{"formula": "AlAuCa", "sg": "Pnma, No. 62", "xc": "r²SCAN", "density of electronic states g(E) within roughly 0.4 eV on either side of the Fermi level [states/eV per atom]": 0.407}
{"formula": "Ga₃B₄N₄P₃", "sg": "R3m, No. 160", "case": "under an applied pressure of 3 GPa", "xc": "rev-vdW-DF2", "density of electronic states g(E) within roughly 0.4 eV on either side of the Fermi level [states/eV per atom]": 0.100}
{"formula": "TaNbNi2Si2", "sg": "Pmn21", "xc": "HISS", "density of electronic states g(E) within roughly 0.4 eV on either side of the Fermi level [states/eV per atom]": 0.359}
{"formula": "In9GaPb2", "sg": "P4/mmm", "case": "+1.5% biaxial strain in the (010) plane, other dimensions held", "xc": "GGA-PBEsol", "density of electronic states g(E) within roughly 0.4 eV on either side of the Fermi level [states/eV per atom]": 0.482, "energy difference ΔE with respect to the unstrained lattice [meV/atom]": 3.740, "average in-plane stress (tensile positive) [GPa]": 1.497}
{"formula": "CaPd4O8", "sg": "R-3m", "case": "on the lattice of CaNi4O8", "xc": "DFT-LDA", "density of electronic states g(E) within roughly 0.4 eV on either side of the Fermi level [states/eV per atom]": 0.835}
{"formula": "NaInO", "sg": "Pmmm, No. 47", "case": "under an applied pressure of 2.5 GPa", "xc": "SCAN", "density of electronic states g(E) within roughly 0.4 eV on either side of the Fermi level [states/eV per atom]": 0.208}
{"formula": "Pt6Ga8Si", "sg": "R-3", "xc": "SCAN+rVV10", "density of electronic states g(E) within roughly 0.4 eV on either side of the Fermi level [states/eV per atom]": 0.199}
{"formula": "Ni2Pd8Ga", "sg": "C2/m", "case": "spins alternating (110) planes", "xc": "r²SCAN", "density of electronic states g(E) within roughly 0.4 eV on either side of the Fermi level [states/eV per atom]": 0.879, "largest local spin magnetic moment μ_spin [μ_B]": 1.091}
{"formula": "Np₂S₅", "sg": "P4₂/nmc, No. 137", "xc": "r²SCAN", "density of electronic states g(E) within roughly 0.4 eV on either side of the Fermi level [states/eV per atom]": 0.726, "near-EF spin polarization [%]": 84.45}
{"formula": "NiCo₃Zr₄Si₄", "sg": "Pm, No. 6", "xc": "vdW-DF-cx", "density of electronic states g(E) within roughly 0.4 eV on either side of the Fermi level [states/eV per atom]": 0.698}
{"formula": "Ni₃MnHf₂", "sg": "R3̄m, No. 166", "case": "parallel spin alignment", "xc": "GGA-PBEsol", "density of electronic states g(E) within roughly 0.4 eV on either side of the Fermi level [states/eV per atom]": 0.887, "near-EF spin polarization [%]": -25.96, "largest local spin magnetic moment μ_spin [μ_B]": 2.256}
{"formula": "CoFeBaP₂", "sg": "I4̄m2, No. 119", "xc": "HSE", "density of electronic states g(E) within roughly 0.4 eV on either side of the Fermi level [states/eV per atom]": 0.287}
{"formula": "ZrPb2", "sg": "Fddd", "xc": "GGA-PBEsol", "density of electronic states g(E) within roughly 0.4 eV on either side of the Fermi level [states/eV per atom]": 0.656}
{"formula": "Ti₂WZr₂C₅", "sg": "R3̄m, No. 166", "xc": "HSE12s", "density of electronic states g(E) within roughly 0.4 eV on either side of the Fermi level [states/eV per atom]": 0.169}
{"formula": "Y5ScPt3Pd3", "sg": "Imm2", "xc": "r²SCAN+SOC", "density of electronic states g(E) within roughly 0.4 eV on either side of the Fermi level [states/eV per atom]": 0.561}
{"formula": "AgCa₂", "sg": "Pnma, No. 62", "xc": "r²SCAN-L", "density of electronic states g(E) within roughly 0.4 eV on either side of the Fermi level [states/eV per atom]": 0.796}
{"formula": "Re₃W₂S₆Se₄", "sg": "Cm, No. 8", "xc": "HLE17", "density of electronic states g(E) within roughly 0.4 eV on either side of the Fermi level [states/eV per atom]": 0.408}
{"formula": "Bi₂Sr₂S₇", "sg": "Imma, No. 74", "xc": "GGA-PBEsol", "density of electronic states g(E) within roughly 0.4 eV on either side of the Fermi level [states/eV per atom]": 0.241}
{"formula": "KUCuTe3", "sg": "Cmcm", "xc": "DFT-LDA", "density of electronic states g(E) within roughly 0.4 eV on either side of the Fermi level [states/eV per atom]": 1.173, "near-EF spin polarization [%]": 97.95, "largest local spin magnetic moment μ_spin [μ_B]": 1.957}
{"formula": "W₂Ti", "sg": "P6₃/mmc, No. 194", "xc": "r²SCAN", "density of electronic states g(E) within roughly 0.4 eV on either side of the Fermi level [states/eV per atom]": 0.531}
{"formula": "Al₄Co₅Ti₃", "sg": "Pmm2, No. 25", "case": "+4.5% (010) biaxial strain", "xc": "GGA-PBEsol", "density of electronic states g(E) within roughly 0.4 eV on either side of the Fermi level [states/eV per atom]": 0.746, "near-EF spin polarization [%]": -2.84, "largest local spin magnetic moment μ_spin [μ_B]": 0.206, "energy difference ΔE with respect to the unstrained lattice [meV/atom]": 35.13, "average in-plane stress (tensile positive) [GPa]": 8.467}
{"formula": "In₃MgCa₃Sr", "sg": "R3m, No. 160", "case": "R3m-type order, 25% pairs of dissimilar atoms", "xc": "GGA-PBEsol", "density of electronic states g(E) within roughly 0.4 eV on either side of the Fermi level [states/eV per atom]": 0.541, "E_rel (reference: R3m ordering, 50% unlike pairs) [meV/atom]": 3.893}
{"formula": "Sn₂TaZrS₈", "sg": "P2/m, No. 10", "case": "same cell size and shape as ZrTaSn₂Se₈", "xc": "DFT-LDA", "density of electronic states g(E) within roughly 0.4 eV on either side of the Fermi level [states/eV per atom]": 0.253}
{"formula": "Y₄SiPTeSe", "sg": "P2/m, No. 10", "xc": "GGA-PBEsol", "density of electronic states g(E) within roughly 0.4 eV on either side of the Fermi level [states/eV per atom]": 0.277}
{"formula": "Ga₃Ni₁₂Ir", "sg": "P4/mmm, No. 123", "xc": "BEEF-vdW", "density of electronic states g(E) within roughly 0.4 eV on either side of the Fermi level [states/eV per atom]": 1.074, "near-EF spin polarization [%]": -19.05, "largest local spin magnetic moment μ_spin [μ_B]": 0.618}
{"formula": "AlB2-type tantalum diboride", "xc": "rMS-RPBEl", "density of electronic states g(E) within roughly 0.4 eV on either side of the Fermi level [states/eV per atom]": 0.332}
{"formula": "Hf₅S₂Se₆Te₂", "sg": "P3m1, No. 156", "case": "-1.2% (0001) biaxial strain", "xc": "DFT-LDA", "density of electronic states g(E) within roughly 0.4 eV on either side of the Fermi level [states/eV per atom]": 0.208}
{"formula": "BaCaSi4", "sg": "P6/mmm", "xc": "rSCAN", "density of electronic states g(E) within roughly 0.4 eV on either side of the Fermi level [states/eV per atom]": 0.476}
{"formula": "Zr4HfTaMo2C8", "sg": "C2/m", "xc": "GGA-PBEsol", "density of electronic states g(E) within roughly 0.4 eV on either side of the Fermi level [states/eV per atom]": 0.335}
{"formula": "MoNbSe₄", "sg": "R3m, No. 160", "xc": "rev-vdW-DF2", "density of electronic states g(E) within roughly 0.4 eV on either side of the Fermi level [states/eV per atom]": 0.407}
{"formula": "Ca5Ir3S12", "sg": "P-62m", "case": "+1.6% uniaxial strain along [1-100], other dimensions held", "xc": "r²SCAN", "density of electronic states g(E) within roughly 0.4 eV on either side of the Fermi level [states/eV per atom]": 0.673, "energy difference ΔE with respect to the unstrained lattice [meV/atom]": 0.963, "uniaxial stress (tension positive) [GPa]": 0.822}
{"formula": "Ga₂ZrHf", "sg": "C2, No. 5", "case": "-4.5% (100) biaxial strain", "xc": "BEEF-vdW", "density of electronic states g(E) within roughly 0.4 eV on either side of the Fermi level [states/eV per atom]": 0.620}